Compound	System	Theory	Remark	Result
cyclo[CCHCHCHCHCH]* + * → cyclo[CCCHCHCHCH]* + H* over Ir(111)	-	rev-vdW-DF2	not checked against measurements	reaction energy relative to isolated adsorbed species, without coadsorbate interactions 0.26 eV
loss of one H atom from adsorbed CH3NH to the Mo(111) surface, leaving CH2NH* and H*	-	RPBE//rev-vdW-DF2	not checked against measurements	reaction energy relative to isolated adsorbed species, without coadsorbate interactions -0.06 eV
bare ruthenium(0001)	reaction [C6H5N]H* + AlEt3 → [C6H5N]AlEt2* + C2H6 (AlEt3 = triethylaluminium) at a full inhibitor layer of aniline (bound by aniline → C6H6N* + ½ H2; 1.9 per nm²), lateral cell area: 1.57 nm²	rev-vdW-DF2//r2SCAN+rVV10	not checked against measurements	ΔE, separated reactants → adsorbed products -1.71 eV; energy of the separated products relative to the separated reactants -2.26 eV
amorphous SiO2 surface with an OH density of 4.1 nm⁻²	reaction O-H* + Hf(MeCp)2Me(OMe) → O-Hf(MeCp)2Me* + MeOH (Hf(MeCp)2Me(OMe) = methoxo(methyl)bis(methylcyclopentadienyl)hafnium) at a full inhibitor layer of trimethoxy(propyl)silane (bound by Si(nPr)(OMe)3 + H* → SiC5H13O2* + CH4O; 2.8 per nm²), less one molecule per cell,, lateral cell area: 1.45 nm²	HSE06-D3(BJ)//r2SCAN+rVV10	not checked against measurements; a spectator ligand has slipped on or left its metal; one patch of a glass that a learned potential made; the slab has a lower form	ΔE, separated reactants → adsorbed products -0.19 eV
the reaction CCHC* → CHC* + C* on Rh(111)	-	r2SCAN+rVV10//rev-vdW-DF2	not checked against measurements; the slab's lower magnetic state isn't used	reaction energy relative to isolated adsorbed species, without coadsorbate interactions -0.18 eV
bare TiN(100)	reaction BuNH2 → C4H10N* + H* (by N-H scission, with the H going to the surface's N; BuNH2 = butylamine), 1.16 nm² cell	rev-vdW-DF2//r2SCAN+rVV10	not checked against measurements	ΔE, separated reactants → adsorbed products -0.17 eV
amorphous Si2N2O with 1.7 NH2, 3.4 OH and 3.4 NH per nm²	reaction Ru(tmm)(CO)3 → Ru(tmm)(CO)2* + CO (Ru(tmm)(CO)3 = tricarbonyl(trimethylenemethane)ruthenium) at a full inhibitor layer of (dimethylamino)trimethylsilane (bound by SiMe3(NMe2) + H* → SiC3H9* + C2H7N; 2.5 per nm²), 1.18 nm² cell	r2SCAN+rVV10	not checked against measurements; a spectator ligand has slipped on or left its metal; its edge-sharing tetrahedra may be unusually reactive; one patch of a glass that a learned potential made; the slab has a lower form	ΔE, separated reactants → adsorbed products 2.14 eV; energy of the separated products relative to the separated reactants 2.27 eV
the reaction CH3CHCH2* → CH3CHCH* + H* on Ni(111)	-	optB88-vdW//rev-vdW-DF2	not checked against measurements	reaction energy relative to isolated adsorbed species, without coadsorbate interactions 0.01 eV
bare tungsten(110)	reaction [C4H4S]* + Mo(CO)6 → [C4H4S]Mo(CO)5* + CO at a full inhibitor layer of thiophene (bound by thiophene → C4H4S*; 2.7 per nm²), lateral cell area: 1.48 nm²	optB88-vdW//r2SCAN+rVV10	not checked against measurements; other bonds change too	ΔE, separated reactants → adsorbed products -2.18 eV; energy of the separated products relative to the separated reactants 0.34 eV
AlH(CH3)2(a) → Al(CH3)2(a) + H(a) on CoAl(110)-Al/Co	-	optB88-vdW//rev-vdW-DF2	this method puts whole depositions too far uphill	reaction energy relative to isolated adsorbed species, without coadsorbate interactions -0.01 eV